When a Si atom (bonded to 2 N at 1.76 to 1.79 Å and 2 Si at 2.32 to 2.52 Å; 1.1 Å from the defect's centre; 2.4 Å into the amorphous Si3N4 from the interface) at an N vacancy (charge -1; 2.2 Å into the amorphous Si3N4 from the interface) in a stack of Si3N4 on Si(111) is calculated with r2SCAN ΔSCF on HSE06 geometries (remark: atoms' shifts narrowly missed their lab check; one small model of the interface; the frozen core made Si's shifts 12% too large in test molecules; includes this model's interface dipole), the binding-energy shift of the Si 2p photoemission line from its mean position in the defect-free Si interior is 1.23 eV.
We ran RPBE on rescaled r2SCAN geometries on an added oxygen atom in amorphous W₆₄B₂₀N₁₆ (no ZPVE, mean of per-cell values) (remark: not checked against measurements; a most stable site has a host atom moved to another place, and a lower one may have been missed; an unconverged hop may be higher; for H in metallic glasses such barriers are mostly above the measured ones; a learned potential made the glass) and found that its activation energy for diffusion Qd is 2.07 eV.
When a regular Si atom (as a self-trapping site) near the interface of HfO2/SiO2 on Si(001) (amorphous HfO₂ side of the first SiO₂/HfO₂ boundary, interface 2, depth 0.2 Å, site coordinated to 4 O) is calculated with TASK (remark: one site in one model; shallow levels aren't counted), the Fermi-level-independent charge state within the band gap of Si is 0.00 e.
We ran harmonic transition-state theory on r2SCAN+rVV10//rev-vdW-DF2 on the reaction Ni(Me-amd)2* → Ni(Me-amd)* + Me-amd* on Ni(111) (Me-amd: N,N'-dimethylacetamidinate) (remark: the same calculation in rev-vdW-DF2 missed its lab check on barriers; the barrier may be too low, as DFT didn't follow the whole path) and found that its lg(k_fwd/s⁻¹) at 200 °C is 7.2, its lg(k_fwd/s⁻¹) at 300 °C is 8.7, its lg(k_fwd/s⁻¹) at 400 °C is 9.7, its common logarithm of the rate constant of the back reaction in s⁻¹ per site, at 300 °C and unit coverages is 6.1 and its log10 of the reaction probability per gas-surface collision at 300 °C is 0.0.
We ran HSE06 on r2SCAN geometries on GaAs:Hg (F-43m, N_Hg = 6.9×10²⁰ cm⁻³, 3.12% of Ga sites) (neutral dopants in a periodic supercell, undoped r2SCAN lattice parameters, without SOC) (remark: this method missed its lab check) and found that its calculated bandgap shift of the undoped host with the same number of holes and a uniform compensating background is -0.017 eV, its upward shift of the absorption onset energy (pristine host, same hole density, uniform neutralising background) is 0.424 eV, its Drude effective mass of the pure host with as many valence-band holes on a homogeneous negative background is 0.401 m₀ and its unscreened free-carrier plasma energy of the dopant-free host under p-type jellium doping to the same carrier concentration is 1.54 eV.
When Ru(tmm)(CO)3 adsorbed on Ru(10-15) precovered with 8.9 NH per nm² (1.69 nm² cell, tmm: trimethylenemethane) is calculated with rev-vdW-DF2, the net Bader charge of the adsorbate is -1.03 e, the adsorption-induced work function change is 0.86 eV and the highest harmonic wavenumber of the adsorbate is 3108 cm⁻¹.
When wurtzite AlN co-doped with Be (12.5% of cation sites) and Zr (12.5% of cation sites) (unstressed, disorder represented by a single Al₃₆Be₆Zr₆N₄₈ quasirandom cell) is calculated with r2SCAN+rVV10, the mean Be bond length is 1.816 Å.
We ran rev-vdW-DF2//r2SCAN+rVV10 on acetic acid adsorbed on bare 4H-SiC(11-20) (intact molecule, surface coverage 0.93 nm^-2) (remark: the same calculation in r2SCAN+rVV10 missed its lab check; at best metastable, as a reacted form is lower in r2SCAN+rVV10) and found that its energy of adsorption, negative when adsorption is favorable is -2.22 eV.